Simulation summary

When Cu2NiMn3O8 [C2/m, No. 12] is calculated with r²SCAN+U, the elastic shear modulus is 38 GPa and the elastic modulus is 102 GPa. We ran r²SCAN+U on MgCoO3 [P-1, No. 2] and found that its elastic shear modulus is 100 GPa and its elastic modulus is 254 GPa. We ran r²SCAN+U on SrBi2O4 [C2/m, No. 12] and found that its elastic shear modulus is 15 GPa and its elastic modulus is 37 GPa. We ran DFT-r2SCAN on Na2MgSnSi4O12 [P2/c] and found that its elastic shear modulus is 66 GPa and its elastic modulus is 164 GPa. We ran DFT-r2SCAN on Si5O4Se6 [I-4, No. 82] and found that its elastic shear modulus is 13 GPa and its elastic modulus is 27 GPa. We ran DFT-r2SCAN on GaHfN2 [P3m1, No. 156] and found that its elastic shear modulus is 68 GPa and its elastic modulus is 181 GPa. When Ti2Cu2GeSi [Pmn21, No. 31] is calculated with DFT-r2SCAN, the elastic shear modulus is 74 GPa and the elastic modulus is 192 GPa. We ran DFT-r2SCAN on Hf3Os2Bi2 [I4/mmm, No. 139] and found that its elastic shear modulus is 32 GPa and its elastic modulus is 82 GPa. When Cs2MgCl4 [I4/mmm, No. 139] is calculated with r²SCAN+rVV10, the elastic shear modulus is 9 GPa and the elastic modulus is 23 GPa. When Ti2ZnN [C2/m] is calculated with DFT-r2SCAN, the elastic shear modulus is 101 GPa and the elastic modulus is 248 GPa. We ran DFT-r2SCAN on TlPbSbO6 [P312, No. 149] and found that its elastic shear modulus is 48 GPa and its elastic modulus is 128 GPa. When Au3Ti6N4 [P3m1, No. 156] is calculated with DFT-r2SCAN, the elastic shear modulus is 82 GPa and the elastic modulus is 215 GPa. We ran DFT-r2SCAN on Y4HfN5 [C2/m, No. 12] and found that its elastic shear modulus is 142 GPa and its elastic modulus is 339 GPa. When Zr5ZnSn3 [P63/mcm, No. 193] is calculated with DFT-r2SCAN, the elastic shear modulus is 75 GPa and the elastic modulus is 184 GPa. When Hf5Ge3Si [P63/mcm] is calculated with DFT-r2SCAN, the elastic shear modulus is 94 GPa and the elastic modulus is 230 GPa. We ran DFT-r2SCAN on lithium calcium silicate (Li2CaSiO4) [I-42m, No. 121] and found that its elastic shear modulus is 60 GPa and its elastic modulus is 151 GPa. We ran DFT-r2SCAN on K2MgBeP2 [Ibam, No. 72] and found that its elastic shear modulus is 23 GPa and its elastic modulus is 56 GPa. When Fe2P-type Pt2Ge is calculated with DFT-r2SCAN, the elastic shear modulus is 33 GPa and the elastic modulus is 94 GPa. We ran DFT-r2SCAN on Ga4Sb2O9 [Pbam, No. 55] and found that its elastic shear modulus is 59 GPa and its elastic modulus is 150 GPa. When Ru2PtGa4 [I4/mmm, No. 139] is calculated with DFT-r2SCAN, the elastic shear modulus is 64 GPa and the elastic modulus is 172 GPa. When CuMn2AlO6 [P-1, No. 2] is calculated with r²SCAN+U, the elastic shear modulus is 52 GPa and the elastic modulus is 135 GPa. When Ba2MnO4 [Pnma, No. 62] is calculated with DFT-r2SCAN, the elastic shear modulus is 25 GPa and the elastic modulus is 68 GPa. We ran DFT-r2SCAN on NaNiVO4 [P4122, No. 91] and found that its elastic shear modulus is 67 GPa and its elastic modulus is 173 GPa. When GeIrO4 [Pmma, No. 51] is calculated with DFT-r2SCAN, the elastic shear modulus is 116 GPa and the elastic modulus is 306 GPa. When KCuU2V2O12 [Pc, No. 7] is calculated with DFT-r2SCAN, the elastic shear modulus is 20 GPa and the elastic modulus is 52 GPa. When Li3LaAs2 [P-3m1, No. 164] is calculated with DFT-r2SCAN, the elastic shear modulus is 42 GPa and the elastic modulus is 100 GPa. We ran DFT-r2SCAN on Y2(O2)3 [P-1, No. 2] and found that its elastic shear modulus is 62 GPa and its elastic modulus is 162 GPa. When Ta6B4C5 [C2/m] is calculated with DFT-r2SCAN, the elastic shear modulus is 217 GPa and the elastic modulus is 531 GPa. We ran DFT-r2SCAN on PaPdGa4Ge [P4/mmm, No. 123] and found that its elastic shear modulus is 63 GPa and its elastic modulus is 158 GPa. We ran r²SCAN+U+rVV10 on GeWO5 [P4/n, No. 85] and found that its elastic shear modulus is 58 GPa and its elastic modulus is 137 GPa. When BaCaPt4 [F-43m, No. 216] is calculated with DFT-PBEsol, the elastic shear modulus is 54 GPa and the elastic modulus is 142 GPa. When Ag2Nb3O9 [P1, No. 1] is calculated with DFT-r2SCAN, the elastic shear modulus is 60 GPa and the elastic modulus is 159 GPa.